When a surface N atom (bonded to 2 H and Si, and to Zn of the adsorbate; donating 2 H bonds to N; level with the adsorbate-free surface's top heavy atom) beside intact adsorbed ZnEt2 on β-Si₃N₄(101̄0) termination carrying 4.5 NH₂ + 4.5 NH per nm² (surface coverage 0.76 nm⁻²) is calculated with HSE06 ΔSCF on r²SCAN+rVV10 geometries (remark: its lab check passed, but had no case like this), the BE(N 1s) relative to E_vac of the surface prior to adsorption (single-line experimental calibration) is 402.43 eV and the binding energy offset of the nitrogen 1s photoemission peak from the substrate's own peak is 1.03 eV. We ran r²SCAN on HSE06 geometries on Pt at the Zn position (Pt(Zn)) in wurtzite zinc(II) oxide (charge -1, spin 1/2, about Cs symmetry, nucleus: O with 3 Zn at 1.90 to 2.01 Å and 1 Pt at 2.04 Å, 2.04 Å from the atom with the most spin, mean of 2 alike) and found that its ¹⁷O C_Q is -2.79 MHz and its ∫(ρ↑ − ρ↓) dV over the atom's Voronoi cell is 0.037 electrons. We ran HSE06 on Ge on Si's site next to S on Si's site in diamond cubic Si (space group Fd-3m) (net spin 1 μB at charge +1 and 0 μB at charge 0) (remark: other motions may carry the capture; such barriers missed their lab check, and real ones can be far lower) and found that its Marcus-theory energy barrier to electron capture, initial charge +1 is 0.14 eV. When an adsorbed Bi monomer at a type-B step (triangular microfacet) on Ti(0001) is calculated with transition-state theory on RPBE with PBEsol's prefactor (remark: the same calculation in r2SCAN+rVV10 missed its lab check on barriers; the prefactor is assumed, and may be tenfold off; only a scale, as the barrier is under 3 kT), the step-down rate per path via exchange with a step-edge atom at 100 °C is 5.7e+10 s⁻¹, the step-down rate per path via exchange with a step-edge atom at 250 °C is 1.3e+11 s⁻¹ and the step-down rate per path via exchange with a step-edge atom at 400 °C is 2e+11 s⁻¹. When gaseous AlCl(OiPr) (name: chloro(isopropoxo)aluminium) is calculated with binary-encounter-Bethe (BEB) theory on G0W0 levels//ωB97X-D3(BJ) (remark: not checked against measurements), the electron energy at which the ionization cross section peaks is 71 eV. We ran LAK on r²SCAN geometries on a Zn atom (bonded to 5 O; 3.37 Å from the defect) at interstitial H (charge +1; as a hydroxyl; nearest metals Zn at 2.5 Å, In at 2.6 Å, In at 2.6 Å, In at 3.3 Å and Zn at 3.4 Å) in amorphous In-Ga-Zn oxide (In:Ga:Zn = 4:1:1) (remark: such values missed their lab check; a learned potential made the glass; the sign means little, as η is near 1) and found that its ⁶⁷Zn quadrupole coupling C_Q (eQV_zz/h) is 6.5 MHz. When an O atom (bonded to 2 Ga and 1 Zn; 2.75 Å from the defect) at an O vacancy (charge 0; the missing O was bonded to 1 In, 1 Ga and 2 Zn; nearest metals In at 1.6 Å, Ga at 1.9 Å, Zn at 2.1 Å, Zn at 2.1 Å and Zn at 3.5 Å) in In-Ga-Zn oxide (amorphous, 1:3:6 metal atomic ratio) is calculated with HSE06 on r²SCAN geometries (remark: such values missed their lab check; a learned potential made the glass), the ¹⁷O quadrupolar coupling constant C_Q is 5.23 MHz. We ran ωB97M-V/SMD//B3LYP-D4 on the oxidation of the Si–H bond in the silicon cluster model SiH(SiH₃)F–H by HO₂⁻ in aqueous solution (stepwise oxidation mechanism, 3 additional explicit waters, etchant concentration 1 mol/L) (remark: this method missed its lab check; probably too high, as this functional overestimates saddles with a long O-O bond) and found that its free energy of the second transition state (H–O bond forming, Si–H and O–O bonds breaking, hydrogen transfer) with respect to the isolated reactants at 25 °C is 38.9 kJ/mol. We ran LDA on r²SCAN+rVV10 geometries on a zero-bias MIM junction of FE ZrO₂(001) (Pca2_1) with Mo(110) on both sides (8 cation planes thick, bcc Mo strained to fit the film, abrupt single-domain model, polarization counted from cubic fluorite, with 1/2 N added for each outermost cation at its top interface, polarized toward the top interface) (remark: not checked against measurements; includes any change in the interface's reconstruction) and found that its energy of the N-enriched interface relative to the stoichiometric one (N₂ reservoir at 0 K, no corrections) is -2.30 eV per N added. We ran PBEsol on tungsten cluster (n = 3) on a bare monoclinic-phase ZrO₂(1̄11) substrate (putative global minimum, unreacted with the surface) (remark: the same calculation in r2SCAN+rVV10 missed its lab check; rests on an intact structure that is metastable against reacting with the surface) and found that its −E_form per atom of the adsorbed cluster, relative to isolated adatoms (positive = stable) is 2.16 eV, its energy cost of splitting off one atom as an isolated adatom is 3.56 eV, its formation energy per atom relative to the bulk metal is 3.59 eV and its average energy per atom needed to remove all atoms of the cluster from the surface to vacuum as free atoms is 5.56 eV. We ran r²SCAN+rVV10 on a vacuum-separated HfO₂ (001) slab containing 6 cation planes and constructed from the antipolar orthorhombic structure (space group Pbca) (indexed on a 10.0 × 5.2 × 5.0 Å cell, bare, doped with 1 Al for Hf and 1 interstitial H per 52 Å² cell, dopants in the middle layers) (remark: not checked against measurements) and found that its effective coordination number averaged over Al sites is 5.1, its mean aluminum bond length ⟨d⟩ is 1.915 angstrom, its average net Bader charge per Al atom is 2.52 e, its closest Al···H contact distance is 2.15 angstrom and its mean bond-vector change far from the dopant atoms is 0.03 angstrom. When an O atom (bonded to 1 In and 2 Ga; to 3 Ga without the defect; 1.89 Å from the defect) at an O vacancy (charge +2; the missing O was bonded to 2 In and 1 Ga; nearest metals In at 1.6 Å, Ga at 2.6 Å, In at 2.6 Å, Ga at 3.1 Å and Ga at 3.6 Å) in a-In-Ga-O (cation ratio In:Ga = 1:2) is calculated with r2SCAN (remark: such values missed their lab check; a learned potential made the glass; includes a lasting rearrangement of the glass), the ¹⁷O quadrupolar coupling constant C_Q is 7.13 MHz and the electric-field-gradient (EFG) asymmetry η is 0.25.